amorphous In-Ga-Zn-O (In:Ga:Zn = 3:2:1), O atom (bonded to 2 In and 2 Ga; 3.92 Å from the defect) at an O vacancy holding one H (charge +1; as H on metal; the missing O was bonded to 2 In and 2 Ga; nearest metals Ga at 1.8 Å, Ga at 2.1 Å, In at 2.5 Å, In at 2.6 Å and In at 3.6 Å) by HSE06 on r2SCAN geometries (remark: such values missed their lab check; a learned potential made the glass) => oxygen-17 quadrupolar coupling C_Q -3.13 MHz
amorphous Ga<sub>2</sub>O<sub>3</sub>, Ga atom (bonded to 5 O at 1.91 to 2.14 Å), defect-free, quenched sample 5 by LAK on r2SCAN geometries (remark: such values missed their lab check; a learned potential made the glass) => ⁷¹Ga NMR quadrupolar coupling parameter C_Q 16.4 MHz